Computed values

[HSE06] AlN, phosphorus at the aluminum position (P_Al), most stable geometry for each charge state (remark: not checked against measurements): lowest principal value of the force dipole tensor at defect charge q = 0 (positive when it dilates the crystal) = -0.9 eV, second-largest principal component of the elastic dipole tensor for charge state 0 (positive if the defect expands the lattice) = -0.9 eV, largest eigenvalue of the defect force-dipole tensor at charge 0 (positive when the defect expands the lattice) = 13.9 eV
[r2SCAN] 4H-SiC, boron at the carbon position complexed with fluorine in an interstitial position (B_C–F_i), most stable geometry for each charge state (remark: not checked against measurements): lowest principal value of the force dipole tensor at defect charge q = 0 (positive when it dilates the crystal) = 12.6 eV, second-largest principal component of the elastic dipole tensor for charge state 0 (positive if the defect expands the lattice) = 13.8 eV, largest eigenvalue of the defect force-dipole tensor at charge 0 (positive when the defect expands the lattice) = 34.9 eV
[r2SCAN] beta-Ga2O3 (C2/m), F on O's site, in its lowest form at each charge (remark: not checked against measurements): lowest principal value of the elastic dipole tensor for q = +1, E_F = E_VBM (positive = expansive) = -0.3 eV, elastic dipole P_mid (intermediate eigenvalue, positive for outward expansion of the crystal), charge +1, E_F = VBM = 2.4 eV, most positive principal value of the elastic dipole tensor for charge state +1, Fermi level pinned at the VBM (positive for an expansive defect) = 2.7 eV
[r2SCAN] m-HfO2, iron at the hafnium position (Fe_Hf), most stable geometry for each charge state (remark: the supercell may bias an open shell's anisotropy; not checked against measurements): lowest principal value of the elastic dipole tensor for q = -2, E_F = E_VBM (positive = expansive) = -1.0 eV, elastic dipole P_mid (intermediate eigenvalue, positive for outward expansion of the crystal), charge -2, E_F = VBM = 1.2 eV, most positive principal value of the elastic dipole tensor for charge state -2, Fermi level pinned at the VBM (positive for an expansive defect) = 9.0 eV
[HSE06] monoclinic ZrO2 (P21/c), carbon in an interstitial position (C_i), lowest-energy state along the hop path (remark: not checked against measurements): lowest principal value of the elastic dipole tensor for q = -2, E_F = E_VBM (positive = expansive) = 5.6 eV, elastic dipole P_mid (intermediate eigenvalue, positive for outward expansion of the crystal), charge -2, E_F = VBM = 10.2 eV, most positive principal value of the elastic dipole tensor for charge state -2, Fermi level pinned at the VBM (positive for an expansive defect) = 18.5 eV
[HSE06] InGaZnO4 (P2/m), fluorine at the oxygen position complexed with nitrogen at the oxygen position (F_O–N_O), ordered cation distribution, stable (not metastable) configuration for each charge state (remark: the supercell may bias an open shell's anisotropy; not checked against measurements): lowest principal value of the elastic dipole tensor for q = +1, E_F = E_VBM (positive = expansive) = 3.8 eV, elastic dipole P_mid (intermediate eigenvalue, positive for outward expansion of the crystal), charge +1, E_F = VBM = 4.5 eV, most positive principal value of the elastic dipole tensor for charge state +1, Fermi level pinned at the VBM (positive for an expansive defect) = 10.4 eV
[DD-r²SCAN] wurtzite GaN (P63mc), interstitial W, in its lowest form at each charge (remark: not checked against measurements): lowest principal value of the elastic dipole tensor for q = +2, E_F = E_VBM (positive = expansive) = 22.1 eV, elastic dipole P_mid (intermediate eigenvalue, positive for outward expansion of the crystal), charge +2, E_F = VBM = 27.3 eV, most positive principal value of the elastic dipole tensor for charge state +2, Fermi level pinned at the VBM (positive for an expansive defect) = 39.0 eV
[DD-r²SCAN] beta-Si3N4, manganese at the silicon position (Mn_Si), most stable geometry for each charge state (remark: the supercell may bias an open shell's anisotropy; not checked against measurements): lowest principal value of the elastic dipole tensor for q = -2, E_F = E_VBM (positive = expansive) = 14.5 eV, elastic dipole P_mid (intermediate eigenvalue, positive for outward expansion of the crystal), charge -2, E_F = VBM = 22.0 eV, most positive principal value of the elastic dipole tensor for charge state -2, Fermi level pinned at the VBM (positive for an expansive defect) = 23.6 eV